titanium carbide (Fm$\bar{3}$m), (211) slab, C atom 1.31 Å deep on the C-ended face of a relaxed 15.9 Å slab (1×1 cell) cleaved through a shared plane, other face Ti-ended / DFT (r2SCAN) (remark: may depend on the slab's thickness; r2SCAN probably overstates the clean faces' magnetism; the clean faces are a reconstruction, which may need heat to form) / atomic displacement along the outward surface normal from the bulk-truncated position 0.14 Å / magnitude of the lateral shift from the unrelaxed bulk position 0.15 Å / q$_{Bader}$ -1.74 e / closest C-Ti contact 2.035 Å / magnetic moment on the atom 0.00 μ_B
cobalt (P6$_{3}$/mmc), close-packed step edges (alternating A/B) on the (0001) face, one-layer steps of two kinds in turn on the unreconstructed vicinal (01$\bar{1}$6), 6.4 Å terraces, for the Co atom having 10 neighbours within 2.92 Å / DFT-PBEsol / outward displacement from the bulk position normal to the vicinal surface 0.05 Å / mean bond-length relaxation (d − d$_{bulk}$)/d$_{bulk}$ -0.1 % / occupied d-band center relative to the Fermi level -2.10 eV / magnetic moment on the atom 1.67 μ_B
iridium (Fm$\bar{3}$m), step running along the [1$\bar{1}$0] direction on the (110) facet, Ir atom coordinated by 11 atoms within 3.25 Å, non-reconstructed (3 3 $\bar{1}$) vicinal with single-height steps separating terraces of width 5.8 Å / DFT-PBEsol / outward displacement from the bulk position normal to the vicinal surface 0.06 Å / mean bond-length relaxation (d − d$_{bulk}$)/d$_{bulk}$ -0.1 % / occupied d-band center relative to the Fermi level -3.62 eV
HfS2 (P-3m1), (0001) surface, 1T polytype, 17.6 Å slab, relaxed in the 1×1 cell, cut between atomic planes 3.00 Å apart, with S outermost on both sides, for the outermost S atom / r2SCAN+rVV10 / atomic displacement along the outward surface normal from the bulk-truncated position 0.00 Å / magnitude of the lateral shift from the unrelaxed bulk position 0.00 Å / q$_{Bader}$ -1.09 e / closest S-Hf contact 2.54 Å
lead (Fm$\bar{3}$m), (100) slab, outermost Pb atom of a relaxed 1×1 slab, thickness 17.5 Å, interlayer spacing 2.50 Å at the cleavage plane / DFT (r2SCAN) / atomic displacement along the outward surface normal from the bulk-truncated position -0.09 Å / magnitude of the lateral shift from the unrelaxed bulk position 0.00 Å / q$_{Bader}$ 0.01 e / d$_{min}$(Pb-Pb) 3.398 Å
AlSb (F-43m), (100) surface, 18.5 Å slab, relaxed in the 1×1 cell, cut between atomic planes 1.54 Å apart, with Al outermost on one side and Sb on the other, on the side cut with Sb outermost, for the outermost Sb atom / DFT (r2SCAN) (remark: the clean faces are a reconstruction, which may need heat to form; may depend on the slab's thickness) / atomic displacement along the outward surface normal from the bulk-truncated position 0.01 Å / magnitude of the lateral shift from the unrelaxed bulk position 0.01 Å / q$_{Bader}$ -0.90 e / closest Sb-Al contact 2.67 Å
NiGa (Pm$\bar{3}$m), (110) slab, 16.3 Å thick slab, relaxed (1×1) surface cell, cleaved between planes 2.03 Å apart, both surfaces terminated by Ni and Ga, Ga atom 2.17 Å below the topmost atom / DFT (r2SCAN) / atomic displacement along the outward surface normal from the bulk-truncated position 0.01 Å / magnitude of the lateral shift from the unrelaxed bulk position 0.00 Å / q$_{Bader}$ 0.36 e / closest Ga-Ni contact 2.401 Å
RuTi (Pm$\bar{3}$m), (110) slab, 17.3 Å thick slab, relaxed (1×1) surface cell, cleaved between planes 2.17 Å apart, both surfaces terminated by Ru and Ti, Ti atom 2.14 Å below the topmost atom / DFT (r2SCAN) / atomic displacement along the outward surface normal from the bulk-truncated position 0.03 Å / magnitude of the lateral shift from the unrelaxed bulk position 0.00 Å / q$_{Bader}$ 1.41 e / closest Ti-Ru contact 2.516 Å
titanium nitride (Fm$\bar{3}$m), open step (edge ∥ [11$\bar{2}$]) on the (111) surface (Ti termination), monolayer-high unreconstructed step from the (153) vicinal surface, terrace width 4.5 Å, most stable edge termination in PBEsol for μ midway between the elemental limits, lowest-coordinated edge atom Ti (CN 3), N excess of 1 per step period over bulk plus terraces, for Ti with CN 3 (cutoff 2.53 Å) / DFT-PBEsol / outward displacement from the bulk position normal to the vicinal surface -0.18 Å / mean bond-length relaxation (d − d$_{bulk}$)/d$_{bulk}$ -7.8 % / occupied d-band center relative to the Fermi level -3.10 eV
CuBe (Pm$\bar{3}$m), (211) slab, 16.4 Å thick slab, relaxed (1×1) surface cell, cleaved between planes 1.09 Å apart, both surfaces terminated by Cu and Be, Cu atom 0.85 Å below the topmost atom / DFT (r2SCAN) / atomic displacement along the outward surface normal from the bulk-truncated position 0.08 Å / magnitude of the lateral shift from the unrelaxed bulk position 0.07 Å / q$_{Bader}$ -1.39 e / closest Cu-Be contact 2.248 Å
W (Im-3m), step along [0-11] (that of faces tilted towards (100)) on the (211) surface, unreconstructed, one layer high, from the vicinal (12 5 5) surface with terraces 15.5 Å wide, mean over the W atoms with 8 neighbours within 3.28 Å / DFT-PBEsol / outward displacement from the bulk position normal to the vicinal surface -0.16 Å / mean bond-length relaxation (d − d$_{bulk}$)/d$_{bulk}$ -2.6 % / occupied d-band center relative to the Fermi level -2.23 eV
platinum silicide (Pnma), (101) slab, MnP-type lattice, b < a < c, 16.3 Å slab in a relaxed 1×1 cell, cleavage between atomic planes with 0.78 Å separation, both surfaces ending in Si, the Pt atom 0.66 Å deeper than the outermost atom / DFT (r2SCAN) (remark: in r2SCAN the structure is unstable, or nearly so, even before it's strained) / atomic displacement along the outward surface normal from the bulk-truncated position -0.12 Å / magnitude of the lateral shift from the unrelaxed bulk position 0.14 Å / q$_{Bader}$ -0.93 e / closest Pt-Si contact 2.471 Å
aluminum (Fm$\bar{3}$m), step-edge kink (close-packed B step with triangular microfacets) on the (111) facet, kinked (9 11 5) surface without reconstruction, kink separation 7.1 Å, terraces of width 8.2 Å, 7-coordinate aluminum atom counting bonds up to 3.41 Å / DFT-PBEsol / outward displacement from the bulk position normal to the vicinal surface -0.10 Å / mean bond-length relaxation (d − d$_{bulk}$)/d$_{bulk}$ -1.9 %
Ni (Fm-3m), open step along [11-2] on the (111) surface, unreconstructed, one layer high, from the vicinal (132) surface with terraces 4.9 Å wide, for the Ni atom with 9 neighbours within 2.94 Å / DFT-PBEsol / outward displacement from the bulk position normal to the vicinal surface -0.02 Å / mean bond-length relaxation (d − d$_{bulk}$)/d$_{bulk}$ -0.8 % / occupied d-band center relative to the Fermi level -1.83 eV / magnetic moment on the atom 0.69 μ_B
WSi2, step along [1-11] on the (110) surface, C11b structure, unreconstructed, one layer high, from the vicinal (4 3 -1) surface with terraces 13.7 Å wide, third lowest-energy edge termination in PBEsol at midway chemical potentials, whose least coordinated atom is W with 5 neighbours, with 1 fewer Si atom per period than the crystal and its terraces would have, mean over the Si atoms with 8 neighbours within 3.13 Å / DFT-PBEsol / outward displacement from the bulk position normal to the vicinal surface 0.04 Å / mean bond-length relaxation (d − d$_{bulk}$)/d$_{bulk}$ 0.5 %
indium arsenide (F$\bar{4}$3m), (100) slab, slab thickness 18.3 Å, 1×1 cell, relaxed, interplanar spacing at the cleavage plane 1.53 Å, terminations In and As, As side, outermost As site / DFT (r2SCAN) (remark: the clean faces are a reconstruction, which may need heat to form; may depend on the slab's thickness) / atomic displacement along the outward surface normal from the bulk-truncated position -0.87 Å / magnitude of the lateral shift from the unrelaxed bulk position 2.46 Å / q$_{Bader}$ -0.41 e / d$_{min}$(As-As) 2.469 Å
iridium monosilicide (Pnma), (010) slab, MnP-type structure, axes b < a < c, 16.3 Å slab, relaxed in the 1×1 cell, cut between atomic planes 1.63 Å apart, with Ir and Si outermost on both sides, for the outermost Si atom / DFT (r2SCAN) (remark: r2SCAN probably overstates the clean faces' magnetism) / atomic displacement along the outward surface normal from the bulk-truncated position -0.10 Å / magnitude of the lateral shift from the unrelaxed bulk position 0.14 Å / q$_{Bader}$ 1.18 e / closest Si-Ir contact 2.31 Å
cadmium selenide (F$\bar{4}$3m), (111) slab, slab thickness 21.2 Å, surface cell 1×1, ions relaxed, plane spacing d = 2.65 Å at the cut, as-cut terminations Cd and Se, Cd side, Cd atom nearest the vacuum / DFT (r2SCAN) (remark: may depend on the slab's thickness) / atomic displacement along the outward surface normal from the bulk-truncated position -0.16 Å / magnitude of the lateral shift from the unrelaxed bulk position 0.00 Å / q$_{Bader}$ 0.64 e / closest Cd-Se contact 2.575 Å
strontium oxide (Fm$\bar{3}$m), (111) slab, slab thickness 17.9 Å, 1×1 cell, relaxed, interplanar spacing at the cleavage plane 1.49 Å, terminations Sr and O, O side, outermost O site / DFT (r2SCAN) (remark: may depend on the slab's thickness) / atomic displacement along the outward surface normal from the bulk-truncated position -0.29 Å / magnitude of the lateral shift from the unrelaxed bulk position 0.00 Å / q$_{Bader}$ -0.89 e / closest O-Sr contact 2.373 Å / magnetic moment on the atom 0.70 μ_B
hafnium (P6$_{3}$/mmc), (0001) slab, surface relaxed with 1×1 periodicity, 20.1 Å slab terminated at a 2.52 Å interplanar gap, Hf lying 2.38 Å inward of the highest surface atom / DFT (r2SCAN) (remark: r2SCAN probably overstates the clean faces' magnetism) / atomic displacement along the outward surface normal from the bulk-truncated position 0.06 Å / magnitude of the lateral shift from the unrelaxed bulk position 0.00 Å / q$_{Bader}$ 0.19 e / d$_{min}$(Hf-Hf) 3.009 Å / magnetic moment on the atom 0.03 μ_B
Pt (Fm-3m), B step (close-packed, with a triangular microfacet) on the (111) surface, unreconstructed, one layer high, from the vicinal (553) surface with terraces 10.4 Å wide, for the Pt atom with 11 neighbours within 3.32 Å / DFT-PBEsol / outward displacement from the bulk position normal to the vicinal surface 0.16 Å / mean bond-length relaxation (d − d$_{bulk}$)/d$_{bulk}$ 0.8 % / occupied d-band center relative to the Fermi level -3.06 eV
silica (P4$_{2}$/mnm), (100) slab, rutile-type, Si atom 0.91 Å beneath the top atom of a 16.7 Å slab with two oxygen-terminated surfaces, cut across a 0.47 Å interlayer gap, geometry optimized in the 1×1 cell / DFT (r2SCAN) / atomic displacement along the outward surface normal from the bulk-truncated position -0.01 Å / magnitude of the lateral shift from the unrelaxed bulk position 0.10 Å / q$_{Bader}$ 3.21 e / closest Si-O contact 1.682 Å
disilicon dinitride oxide (Cmc2$_{1}$), (110) slab, sinoite, lattice a > b > c, 18.7 Å thick slab, 1×1 relaxation cell, cleavage between atomic layers spaced 1.47 Å, both faces N-terminated, O at a depth of 0.54 Å below the outermost atom / DFT (r2SCAN) / atomic displacement along the outward surface normal from the bulk-truncated position 0.03 Å / magnitude of the lateral shift from the unrelaxed bulk position 0.15 Å / q$_{Bader}$ -1.64 e / closest O-Si contact 1.596 Å
tantalum (Im$\bar{3}$m), kink in the [001]-directed step bounding the (110) terrace, kinked (14 7 $\bar{1}$) surface without reconstruction, kink separation 11.5 Å, terraces of width 7.0 Å, 9-coordinate tantalum atom counting bonds up to 3.41 Å / DFT-PBEsol / outward displacement from the bulk position normal to the vicinal surface -0.15 Å / mean bond-length relaxation (d − d$_{bulk}$)/d$_{bulk}$ -2.1 % / occupied d-band center relative to the Fermi level -1.58 eV
silicon (P6$_{3}$/mmc), (0001) slab, hexagonal-diamond structure, 19.0 Å slab, relaxed in the 1×1 cell, cut between atomic planes 2.37 Å apart, for the outermost Si atom / DFT (r2SCAN) (remark: may depend on the slab's thickness) / atomic displacement along the outward surface normal from the bulk-truncated position -0.06 Å / magnitude of the lateral shift from the unrelaxed bulk position 0.00 Å / q$_{Bader}$ -0.13 e / d$_{min}$(Si-Si) 2.322 Å / magnetic moment on the atom 0.26 μ_B
germanium dioxide (P4$_{2}$/mnm), (100) slab, tetragonal rutile structure, 17.7 Å slab cleaved where the atomic layers lie 0.50 Å apart, both surfaces ending in O, optimized (1×1) geometry, O site 1.75 Å inward from the outermost surface atom / DFT (r2SCAN) / atomic displacement along the outward surface normal from the bulk-truncated position 0.08 Å / magnitude of the lateral shift from the unrelaxed bulk position 0.14 Å / q$_{Bader}$ -1.27 e / closest O-Ge contact 1.87 Å
lithium tantalate (R3c), (01$\bar{1}$2) slab, LiNbO3-type structure, 18.7 Å slab, relaxed in the 1×1 cell, cut between atomic planes 1.03 Å apart, with Li outermost on one side and O on the other, on the side cut with O outermost, for the Ta atom 0.73 Å below the outermost atom / DFT (r2SCAN) (remark: may depend on the slab's thickness) / atomic displacement along the outward surface normal from the bulk-truncated position 0.07 Å / magnitude of the lateral shift from the unrelaxed bulk position 0.13 Å / q$_{Bader}$ 2.90 e / closest Ta-O contact 1.837 Å
NiAl (Pm-3m), kink in the step along [1-11] on the (110) surface, unreconstructed, from the vicinal (6 5 -2) surface with kinks 8.3 Å apart and terraces 7.7 Å wide, the sort of kink that has 0.5 more Al atoms than the crystal and its terraces would have, mean over the Al atoms with 10 neighbours within 2.98 Å / DFT-PBEsol / outward displacement from the bulk position normal to the vicinal surface 0.10 Å / mean bond-length relaxation (d − d$_{bulk}$)/d$_{bulk}$ 0.8 %
copper (Fm$\bar{3}$m), kink in the [1$\bar{1}$0]-directed step bounding the (110) terrace, unreconstructed kinked (10 11 $\bar{2}$) surface with 9.4 Å terraces and a kink every 10.1 Å, mean over Cu sites with CN = 11 (r$_{cut}$ = 3.03 Å) / DFT-PBEsol / outward displacement from the bulk position normal to the vicinal surface 0.04 Å / mean bond-length relaxation (d − d$_{bulk}$)/d$_{bulk}$ -0.4 % / occupied d-band center relative to the Fermi level -2.82 eV
cobalt aluminide (Pm$\bar{3}$m), (211) slab, 16.1 Å thick slab, relaxed (1×1) surface cell, cleaved between planes 1.15 Å apart, both surfaces terminated by Co and Al, Co atom 0.13 Å below the topmost atom / DFT (r2SCAN) / atomic displacement along the outward surface normal from the bulk-truncated position -0.14 Å / magnitude of the lateral shift from the unrelaxed bulk position 0.11 Å / q$_{Bader}$ -1.76 e / closest Co-Al contact 2.298 Å
BaTiO3 (P4mm), (001) surface, tetragonal perovskite structure, 16.5 Å slab, relaxed in the 1×1 cell, cut between atomic planes 1.97 Å apart, with O outermost on one side and Ba on the other, on the side cut with Ba outermost, for the O atom 1.94 Å below the outermost atom / DFT (r2SCAN) (remark: in r2SCAN the structure is unstable, or nearly so, even before it's strained; may depend on the slab's thickness) / atomic displacement along the outward surface normal from the bulk-truncated position 0.02 Å / magnitude of the lateral shift from the unrelaxed bulk position 0.00 Å / q$_{Bader}$ -1.32 e / closest O-Ti contact 1.987 Å
CuZn (Pm$\bar{3}$m), (110) slab, 16.5 Å slab model cleaved across an interlayer gap of 2.06 Å, relaxed with (1×1) periodicity, each face ending in Cu and Zn, Zn atom nearest the vacuum / DFT (r2SCAN) / atomic displacement along the outward surface normal from the bulk-truncated position 0.12 Å / magnitude of the lateral shift from the unrelaxed bulk position 0.00 Å / q$_{Bader}$ 0.16 e / closest Zn-Cu contact 2.535 Å